Simulation summary

Zr$_{4}$PdAg (110) surface in P4/mmm, no. 123, 9.3 Å film by DFT (PBEsol) → surface energy per unit area 1.9 J m-2
Lu$_{5}$Tl$_{3}$ in P6$_{3}$/mcm, no. 193, neutral antisite Tl on the Lu sublattice (8-fold site), 32-atom cell, Tl-rich by PET-OMat-S (machine-learned potential) → defect formation enthalpy ΔH$_{f}$ 0.4 eV
Hf$_{2}$MoSi$_{2}$ in P4/mbm, no. 127 by optB88-vdW (remark: doubtful: it includes the strain energy of another functional's geometry) → ΔH$_{f}$ -0.7 eV per atom
K$_{4}$ZnSb$_{2}$ in R$\bar{3}$m, no. 166 by r2SCAN meta-GGA → V/N 43 Å3/atom
CuSiAsS (11$\bar{2}$0) surface in R3m, no. 160, 7.5 Å film by DFT-LDA → calculated energy gap 0.5 eV
Y$_{3}$AlSe$_{2}$ in Immm, no. 71 by r²SCAN-L → ΔH$_{f}$ -1.4 eV per atom
chalcopyrite AgInSe$_{2}$ in I$\bar{4}$2d, no. 122, W-for-In substitution, 1 in 8 by r²SCAN+rVV10 (remark: doubtful: it includes the strain energy of another functional's geometry) → ΔE$_{sub}$ 3.3 eV
Sc$_{2}$SbTe in R3m, no. 160 by HSE06 hybrid DFT (remark: doubtful: it includes the strain energy of another functional's geometry) → ΔH$_{f}$ -1.2 eV per atom